crystal; space group; method; calculated band-gap energy [eV]; lab value
Ru2AlSr6O12; #12; r2SCAN meta-GGA; 0.00; -
CaPF7; #2; r2SCAN meta-GGA; 8.35; -
Nb3SnO6; #193; r2SCAN meta-GGA; 0.00; -
CdLuCsTe3; #63; r2SCAN+rVV10; 1.81; -
ordered Sr0.5Ca0.5O; #123; r2SCAN meta-GGA; 3.86; -
sodium sulfhydrate; #11; r2SCAN meta-GGA; 3.97; -
Ga3Co; #136; r2SCAN meta-GGA; 0.00; band gap 0 eV (tetragonal, a metal, no gap)
Hf3Se2; #139; r2SCAN+rVV10; 0.00; -
CoCs2S2; #72; r2SCAN+rVV10; 1.48; -
Sr2OI2; #72; r2SCAN+rVV10; 3.62; -
Ti2Sc2O7; #12; r2SCAN meta-GGA; 4.19; -
HfCa2O4; #61; r2SCAN meta-GGA; 4.94; -